Simulation summary

Task: estimate the DFT-HSE06 result for orthorhombic calcium magnesium oxide CaMg3O4 (Pmmm, No. 47).
Answer: theoretical widest band gap in the vicinity of the Fermi level 5.768 eV and theoretical electronic gap between occupied and empty levels 5.768 eV

Task: estimate the DFT-r2SCAN result for In2ZrI6 (R-3).
Answer: theoretical E_g^dir 1.609 eV

Q: What does DFT-PBEsol give for rhombohedral SnGe3Se3Te (R3m, No. 160)?
A: The K_0 is 46 GPa.

Task: estimate the DFT-r2SCAN result for tetragonal intermetallic Pt9CuSn2 (P4/mmm, No. 123).
Answer: electronic DOS in a window of about ±0.4 eV centered on the Fermi energy 0.720 states/eV per atom

Q: What does optB86b-vdW give for cubic intermetallic ScHfRhCo (F-43m, No. 216)?
A: The net magnetization is 0.1 μB per atom.

Task: estimate the PBEsol+DMFT result for the (100) surface of tetragonal scandium iron silicide ScFeSi (P4/nmm, No. 129) (5.8 Å slab).
Answer: maximum long-time d-shell magnetic moment in the paramagnetic phase 0.668 Bohr magnetons, max. d-shell μ_inst 1.804 Bohr magnetons and mass enhancement m*/m 1.482

Q: What does DFT-HSE06 give for the (10-10) surface of YAuIn (P-62m) (19.8 Å film) (remark: doubtful: it includes the strain energy of another functional's geometry)?
A: The surface energy per unit area is 1.4 J/m^2.

Task: estimate the OFR2 result for neutral hydrogen at an interstitial site (H_{i}) in tetragonal zirconium titanium nitride Zr7TiN8 (P4/mmm, No. 123) (32-atom simulation cell).
Answer: electronic DOS in a window of about ±0.4 eV centered on the Fermi energy 0.339 states/eV per atom

Q: What does DFT-HSE06 give for neutral hydrogen at an interstitial site (H_{i}) in double perovskite LiLa2SbO6 (40-atom simulation cell)?
A: The theoretical widest band gap in the vicinity of the Fermi level is 3.397 eV, the theoretical electronic gap between occupied and empty levels is 1.521 eV, the net spin magnetic moment per cell is 1 Bohr magnetons and the highest spin moment of any atom is 0.368 Bohr magnetons.

Q: What does DFT-r2SCAN give for monoclinic InGa2BAs4 (Cm, No. 8)?
A: The volume per atom is 22 Å^3/atom.

Task: estimate the HISS result for a neutral Cd vacancy (site 3 of 3) in Cd3Se2Te (Fdd2) (24-atom cell) (remark: doubtful: the moment doesn't fit the electron count, so bands are partly filled on this k-mesh).
Answer: theoretical widest band gap in the vicinity of the Fermi level 1.120 eV, theoretical electronic gap between occupied and empty levels 0.000 eV, net spin magnetic moment per cell 1.25 Bohr magnetons and highest spin moment of any atom 0.398 Bohr magnetons

Task: estimate the DFT-PBEsol result for tetragonal intermetallic Ti2Co2Cu (P4/mbm, No. 127).
Answer: electronic DOS in a window of about ±0.2 eV centered on the Fermi energy 0.841 states/eV per atom

Task: estimate the DFT-r2SCAN result for monoclinic tantalum niobium cobalt phosphide TaNb3Co4P4 (Pm, No. 6).
Answer: avg. distance from Ta to its 13 NNs 2.736 angstrom and avg. distance from Nb to its 13 NNs 2.742 angstrom

Task: estimate the OFR2 result for neutral antisite silver on the tellurium sublattice (AgTe) in hexagonal scandium silver telluride Sc6AgTe2 (P-62m, No. 189) (vs. pure elements, 27 atoms/cell) (remark: doubtful: it includes the strain energy of another functional's geometry).
Answer: formation energy 2.8 eV

Q: What does DFT (LDA) give for the (100) surface of YScGa (P4/nmm) (12.7 Å film)?
A: The work function is 3.3 eV.

Task: estimate the DFT (LDA) result for monoclinic rubidium lithium lead oxide Rb2Li2PbO4 (C2/m, No. 12).
Answer: effective mass of electrons 0.40 m_0

Q: What does DFT (LDA) give for the (110) surface of tetragonal intermetallic WMo2Cr (P4/mmm, No. 123) (8.7 Å slab)?
A: The theoretical bandgap energy is 0.0 eV.

Q: What does rVV10 give for cubic Ta4SiSe8 (F-43m, No. 216) (remark: doubtful: it includes the strain energy of another functional's geometry)?
A: The E_f is -0.6 eV atom⁻¹.

Task: estimate the DFT-r2SCAN result for a (101) film of Fe4CoSi (about 11 Å thick (on the ordered crystal's own axes)).
Answer: electronic DOS in a window of about ±0.2 eV centered on the Fermi energy 0.497 states/eV per atom, spin polarization around the Fermi energy -35.42 % and highest spin moment of any atom 3.128 Bohr magnetons

Q: What does DFT-r2SCAN give for Ta substituting for Ge (site 2 of 2) in Ge3N4 (P31c) (1 in 12) (remark: doubtful)?
A: The substitution energy E_sub is -0.1 eV.

Q: What does HSE12s give for triclinic niobium oxydibromide (P-1, No. 2)?
A: The theoretical E_g^dir is 1.954 eV.

Q: What does HISS give for a sheet of CoC4N2H4Cl2 (Cmmm) (2 layers)?
A: The highest spin moment of any atom is 2.690 Bohr magnetons.

Task: estimate the DFT-HSE06 result for a neutral sulfur self-interstitial (S_{i}) in monoclinic Cd5S3Se2 (C2, No. 5) (vs. pure elements, 30 atoms/cell).
Answer: formation energy 1.6 eV

Task: estimate the DFT-r2SCAN result for a manganese atom occupying a vanadium lattice site (Mn_{V}) (site 1 of 2) in rhombohedral vanadium chromium gallium oxide V2CrGaO6 (R3, No. 146) (1 out of 8).
Answer: substitution energy E_sub 1.3 eV